Simulation summary

a regular Ge-Ge bond with added H near the interface of GeO2 on Ge(001), 1.1 Å into the Ge from interface 1 by HSE (remark: one site in one model; the passivant doesn't stay bonded at the defect; the defect moves or rebonds away from this site; this method missed its lab check) => Fermi contact coupling of 73Ge at the atom carrying the most spin, charge state 0 -215.9 MHz